HSE06 predicts that a neutral Hf_Pd center in Hf2ZrPd4Si4 (C2/m) (33-atom cell) has a computed gap between filled and empty levels of 0.000 eV.

N12 gives As substituting for Si in LiAlSi (F-43m) (1 in 16) a computed gap between filled and empty levels of 0.000 eV.

r2SCAN+D3(BJ) predicts that a neutral S vacancy (site 5 of 6) in Hf3ZrS6Se2 (P3m1) (36-atom cell) has a computed gap between filled and empty levels of 0.000 eV.

DD-PBE0 predicts that a neutral Ga vacancy (site 4 of 4) in Ga4Se3S (Pmn21) (32-atom cell) has a computed gap between filled and empty levels of 0.000 eV.

r2SCAN-L predicts that a neutral V_P center (3-fold site) in CaAsP2 (P-1) (32-atom cell) has a computed gap between filled and empty levels of 0.000 eV.

r2SCAN0 gives a neutral Rb vacancy (4-fold site) in Rb4IrO4 (C2/m) (36-atom cell) (remark: doubtful: the k-mesh, or the interpolation on it, may be too coarse) a computed gap between filled and empty levels of 0.925 eV.

PBEsol gives a neutral V_Se center (next to 1 Cd and 5 Sn) in CdSn4Se5 (I4) (30-atom cell) a computed gap between filled and empty levels of 0.144 eV.

HISS gives a neutral Mg_i center in MgAuF5 (P-1) (28-atom cell) a computed gap between filled and empty levels of 2.878 eV.

PBEsol gives a neutral V_S center (next to 5 Pb and 1 Sn) in Pb3SnS4 (P2_1/m) (32-atom cell) a computed gap between filled and empty levels of 0.000 eV.

LDA gives substitutional vanadium on the Hf site in a sheet of HfTaS2Se2 (1 in 6) (remark: doubtful: the moment doesn't fit the electron count, so bands are partly filled on this k-mesh) a computed gap between filled and empty levels of 0.000 eV.

PBEsol gives a P_O center (4-fold site) in fergusonite LuNbO4 (3.12% P) a computed gap between filled and empty levels of 0.552 eV.

vdW-DF2 gives an Ag_Pd center in PdSnS4 (P2/m) (25% Ag) a computed gap between filled and empty levels of 0.000 eV.

HSE06 gives a neutral As interstitial in In6NPAs4 (Pm) (24-atom cell) a computed gap between filled and empty levels of 0.000 eV.

PBEsol gives a neutral O vacancy (next to 2 Si) in HfGeSi2O8 (Immm) (36-atom cell) a computed gap between filled and empty levels of 0.644 eV.

PBEsol gives Cu2Ga2Se3Te (C2) a computed gap between filled and empty levels of 0.143 eV.

HSE06 predicts that a neutral V_As center (next to 2 Al and 2 In) in In3AlAs2Sb2 (Pmm2) (32-atom cell) has a computed gap between filled and empty levels of 0.000 eV.

HSE06 predicts that a Hf_Cu center (site 1 of 2) in kesterite Cu2ZnSnSe4 (I-4) (1 in 10) has a computed gap between filled and empty levels of 0.000 eV.

PBEsol predicts that a Bi_S center (site 2 of 2) in La2S3 (C2/m) (5.56% Bi) has a computed gap between filled and empty levels of 0.218 eV.

PBEsol predicts that a S_O center in Cs2OsO2F4 (I4/mmm) (1 in 8) has a computed gap between filled and empty levels of 0.660 eV.

r2SCAN predicts that a Mg_In center (next to 1 As and 3 Sb) in InAlAsSb (P3m1) (1 in 8) (remark: doubtful: the moment doesn't fit the electron count, so bands are partly filled on this k-mesh) has a computed gap between filled and empty levels of 0.000 eV.

LDA gives a Cl_F center (site 2 of 3) in CrF5 (C2/c) (1 in 30) a computed gap between filled and empty levels of 0.000 eV.

PBEsol gives a neutral As-on-P antisite (site 2 of 2) in Ga4NP2As (Pm) (32-atom cell) a computed gap between filled and empty levels of 0.000 eV.

CAM-B3LYP gives a Nb_Ge center in MgGeO3 ilmenite (1 in 8) a computed gap between filled and empty levels of 5.081 eV, a net spin moment of the cell of 1 μB and a largest spin moment on one atom of 0.746 μB.

r2SCAN+rVV10 predicts that a Ga_Sn center (site 2 of 2) in PbCdSn2Se4 (Pm) (1 in 8) has a computed gap between filled and empty levels of 0.000 eV.

HSE06 gives a neutral V_Si center (next to 3 Ge and 1 Si) in SnGe8Si3 (Cm) (24-atom cell) (remark: doubtful: a label or description may not fit the structure that was computed) a computed gap between filled and empty levels of 0.000 eV.

WC predicts that a Pt_Ge center in GeSe2 (I-42d) (1 in 16) has a computed gap between filled and empty levels of 0.203 eV.

HSE06 predicts that Ta substituting for Cu in 2H-CuAlO2 (P63/mmc) (25% Ta) (remark: doubtful: the moment doesn't fit the electron count, so bands are partly filled on this k-mesh) has a computed gap between filled and empty levels of 0.000 eV, a net spin moment of the cell of 0.625 μB and a largest spin moment on one atom of 0.392 μB.

OFR2 gives a neutral V_S center (site 2 of 3) in CdHgSTe (P3m1) (36-atom cell) a computed gap between filled and empty levels of 0.000 eV.

HSE06 gives Sr3GeN3 (R-3) a computed gap between filled and empty levels of 0.871 eV.

vdW-DF3-opt2 predicts that a Cl_S center in chalcopyrite CuInS2 (1 in 16) has a computed gap between filled and empty levels of 0.000 eV.

r2SCAN gives a Pb_Ga center (next to 2 As and 2 Sb) in ordered GaAs0.25Sb0.75 (P-4m2) (1 in 16) a computed gap between filled and empty levels of 0.000 eV.

HSE06 gives an Au_V center in scheelite-type YVO4 (1 in 4) a computed gap between filled and empty levels of 1.291 eV, a net spin moment of the cell of 2 μB and a largest spin moment on one atom of 0.449 μB.